{"compound": "ordered Mg0.75Hg0.25S0.75Se0.25", "space_group": "Amm2, #38", "method": "HSE06 hybrid DFT", "formation enthalpy [eV atom⁻¹]": -1.18}
{"compound": "CGaTa2", "space_group": "P63/mmc, #194", "system": "external pressure of 15 GPa", "method": "r2SCAN+SOC", "N(E) within ~0.2 eV of E_F [states/eV per atom]": 0.344}
{"compound": "FeGaHfPd", "space_group": "F-43m, #216", "method": "MACE-MPA-0 (machine-learned potential)", "remark": "not the ground state; without LO-TO splitting", "highest-frequency Γ mode without LO–TO splitting [1/cm]": 155}
{"compound": "ordered MoS0.5Se1.5", "space_group": "Cm, #8", "system": "external pressure of 1 GPa", "method": "r2SCAN+rVV10", "theoretical electronic band gap [eV]": 0.00}